Computed values

Within HSE06 hybrid DFT, Sc6N5 in C2/m is found to have an electronic density of states near the Fermi level (within about 0.4 eV) of 0.170 states/eV per atom.
Within r²SCAN+SOC, the (111) face of TaFr₂Cl₆ in Fm3̄m (18.0 Å thin film) is found to have a specific surface energy of 0.09 J m⁻².
Within DFT (PBEsol), a lead-for-aluminum substitution in Al₂Cu₂PtIrTi₂ in P4̄m2 (substituted fraction x = 1/8) is found to have an electronic density of states near the Fermi level (within about 0.4 eV) of 0.496 states/eV per atom.
A 2D form of Te₂Se in R3m (1-layer-thick film) was studied in DFT-LDA, where its effective mass of electrons equals 0.09 m0.
Within PET-MAD-S 1.6 (machine-learned potential), a neutral titanium-on-hafnium antisite (next to 6 N) in Ti₂Hf₃C₂N₃ in R3̄m (40-atom cell, μi = μi(pure element)) is found to have an E_form of -0.07 eV.
A tin-for-copper substitution in CuPt₇ in Fm3̄m (x_Sn = 12.5%) was studied in r2SCAN meta-GGA, where its electronic density of states near the Fermi level (within about 0.4 eV) equals 1.078 states/eV per atom.
A neutral manganese-on-tellurium antisite in NiMnSTe in R3m (28-atom cell, μi = μi(pure element)) was studied in rVV10, where its E_form equals 1.72 eV.
Within r²SCAN+rVV10, Zn substituting for Al (site 2 of 2) in ScAl2B3N6 in Cm (1 in 6) is found to have a ΔE_sub of 3.89 eV.
Within r²SCAN+SOC, the (112̄0) face of RuNbZrC in P6̄m2 (4.7 Å thin film) is found to have a workfunction of 3.56 eV.
Within DFT (PBEsol), the (010) face of Rh₄Ir₅ in Immm (8.1 Å thin film) is found to have a specific surface energy of 3.27 J m⁻².
A neutral titanium-site vacancy in VTiN in P3m1 (27-atom cell, μi = μi(pure element)) was studied in r2SCAN meta-GGA, where its E_form equals 4.11 eV.
BaAl2Si2 in I4/mmm was studied in DFT (PBEsol), where its a-axis lattice constant equals 4.261 Å, its unit-cell edge length c equals 11.69 Å, its density equals 3.873 g/cc, its average distance from each atom to its closest neighbor equals 2.719 Å and its shortest interatomic distance d_min equals 2.557 Å.
An antimony-for-arsenic substitution in ordered InP₀.₅As₀.₅ in P4/mmm (substituted fraction x = 1/8) was studied in r²SCAN+SOC (remark: doubtful: it includes the strain energy of another functional's geometry), where its ΔE_sub equals 0.59 eV.
A nickel-for-vanadium substitution (site 1 of 2) in GaCrV₂O₆ in R3 (substituted fraction x = 1/8) was studied in r²SCAN+rVV10, where its theoretical largest energy gap near the Fermi level equals 0.595 eV and its theoretical energy gap between occupied and unoccupied states equals 0.000 eV.
A slab model of the (100) surface of Al₂Zn₂Ca (approximately 8 Å thick, with Ga on the outermost Al sites) was studied in DFT (PBEsol), where its average distance from each atom to its closest neighbor equals 2.634 Å, its height difference Δz between the highest and lowest atoms equals 6.334 Å and its distance from a substituent to the closest unsubstituted atom of the slab equals 2.553 Å.
The (001) face of AgScSe₂ in P2₁2₁2₁ (19.6 Å thin film) was studied in r2SCAN meta-GGA, where its conduction band minimum below the vacuum level equals 4.86 eV.
The (001) face of Zn₃Hf₂ in Cmcm (8.4 Å thin film) was studied in HSE06 hybrid DFT, where its workfunction equals 4.34 eV.
Within HSE06 hybrid DFT, a slab model of the (100) surface of TiZnBaSe₄ (film thickness ~12 Å, plane indexed on the ordered lattice, Te replacing the outermost Se atoms) is found to have a conduction band minimum below the vacuum level of 3.90 eV.
A neutral manganese-on-arsenic antisite (next to 6 Ti) in Ti₃MnC₂As₂ in P3m1 (32-atom cell, μi = μi(pure element)) was studied in HSE06 hybrid DFT (remark: doubtful: it includes the strain energy of another functional's geometry), where its E_form equals 2.87 eV.
A neutral phosphorus-site vacancy (next to 2 Ga and 2 In) in ordered In₀.₇₅Ga₀.₂₅P in P4̄m2 (supercell of 32 atoms) was studied in r2SCAN meta-GGA, where its avg. 1NN radial relaxation around the defect (+ outward, − inward) equals -0.144 Å and its largest atomic shift in the host crystal equals 0.343 Å.
Within r²SCAN+D3(BJ)-ATM, a neutral nitrogen-site vacancy (4-fold site) in Sr₃Li₄Ge₂N₆ in C2/m (45-atom cell, μi = μi(pure element)) is found to have an E_form of 3.29 eV.
A slab model of the (101) surface of PtNb₂ (approximately 12 Å thick, with Ta on the outermost Nb sites) was studied in HSE06 hybrid DFT, where its electronic density of states near the Fermi level (within about 0.2 eV) equals 0.789 states/eV per atom.
Sc₂Sr₂O₅ in C2/m was studied in r²SCAN+rVV10, where its volume equals 14.4 Å3/atom.
Within BEEF-vdW, the (100) face of SnIn₂Au₆ in C2/m (8.7 Å thin film) (remark: doubtful) is found to have an electronic density of states near the Fermi level (within about 0.2 eV) of 0.321 states/eV per atom.
Au5CuBi in P4/mmm was studied in vdW-DF2, where its electronic density of states near the Fermi level (within about 0.4 eV) equals 0.348 states/eV per atom.
Within PET-OMat-S (machine-learned potential), a tantalum-for-tungsten substitution (site 1 of 3) in W₃NbSe₆Te₂ in Pm (substituted fraction x = 1/6) (remark: doubtful: it includes the strain energy of another functional's geometry) is found to have a ΔE_sub of -0.99 eV.
A platinum-for-copper substitution (site 2 of 2) in ZnCu₂GeTe₄ in I4̄ (substituted fraction x = 1/8) was studied in DFT (PBEsol), where its theoretical energy gap between occupied and unoccupied states equals 0.000 eV.
Within GAM, an oxygen-for-nitrogen substitution in PtRhSr₂N in P4/mmm (substituted fraction x = 1/6) (remark: doubtful: it includes the strain energy of another functional's geometry) is found to have a ΔE_sub of -2.80 eV.
Within r2SCAN meta-GGA, the (110) surface of RuPt5 in P4/mmm (5.8 Å film) is found to have an average distance from each atom to its closest neighbor of 2.685 Å, a slab thickness between the outermost nuclei of 3.831 Å and a shortest interatomic distance d_min of 2.622 Å.
Within DFT (PBEsol), the (100) face of MoTaO₄ in Cmmm (13.9 Å thin film) is found to have a specific surface energy of 0.98 J m⁻².
The (101̄0) face of Zn₃Cu₂Ni in P3̄m1 (7.1 Å thin film) was studied in HSE06 hybrid DFT (remark: doubtful: it includes the strain energy of another functional's geometry), where its specific surface energy equals 1.46 J m⁻².
ZnTi₂N MAX phase was studied in PBEsol+U, where its electronic density of states near the Fermi level (within about 0.4 eV) equals 0.579 states/eV per atom.